{"formula": "TiAgIn", "sg": "C2/m", "case": "(001) facet, 9.6 Å thin film", "xc": "PBEsol", "remark": "doubtful: a label or description may not fit the structure that was computed", "γ_surf [J/m2]": 1.25}
{"formula": "ordered Li₂S₀.₅Se₀.₅", "sg": "P4/mmm", "case": "(101) facet, 6.7 Å thin film", "xc": "vdW-DF2", "remark": "doubtful: it includes the strain energy of another functional's geometry", "γ_surf [J/m2]": 0.36}
{"formula": "AgAl", "sg": "C2/m", "case": "(100) surface, 8.2 Å film", "xc": "PET-MAD-S 1.6 (machine-learned potential)", "γ_surf [J/m2]": 1.11}
{"formula": "BaPd₂GaSb", "sg": "P4/nmm", "case": "(100) facet, 6.9 Å thin film", "xc": "PBEsol", "γ_surf [J/m2]": 0.88}
{"formula": "Ag₇In₆", "sg": "R3̄m", "case": "(101̄1) facet, 9.6 Å thin film", "xc": "HSE06", "remark": "doubtful: it includes the strain energy of another functional's geometry", "γ_surf [J/m2]": 0.57}
{"formula": "VCo₃", "sg": "R3̄m", "case": "(0001) facet, 13.9 Å thin film", "xc": "PET-OMat-S (machine-learned potential)", "γ_surf [J/m2]": 2.48}
{"formula": "Fe₃As", "sg": "P6₃/mmc", "case": "(0001) facet, 10.5 Å thin film", "xc": "r2SCAN+rVV10", "remark": "doubtful: it includes the strain energy of another functional's geometry", "γ_surf [J/m2]": 1.65}
{"formula": "Zn2NBr", "sg": "Pna21", "case": "(100) surface, 6.2 Å film", "xc": "vdW-DF-cx", "remark": "doubtful: it includes the strain energy of another functional's geometry", "γ_surf [J/m2]": 0.82}
{"formula": "GeSiCSn", "sg": "Pmm2", "case": "(100) facet, 12.6 Å thin film", "xc": "PBEsol", "γ_surf [J/m2]": 0.68}
{"formula": "SrLaAuGe", "sg": "F4̄3m", "case": "(110) facet, 5.3 Å thin film", "xc": "PBEsol", "γ_surf [J/m2]": 0.65}
{"formula": "CuMoO₄-III", "case": "(001) facet, 5.8 Å thin film", "xc": "PBEsol", "remark": "not the ground state", "γ_surf [J/m2]": 0.28}
{"formula": "Co₂Pd₃Ni₄", "sg": "C2/m", "case": "(001) facet, 16.5 Å thin film", "xc": "r2SCAN", "γ_surf [J/m2]": 2.01}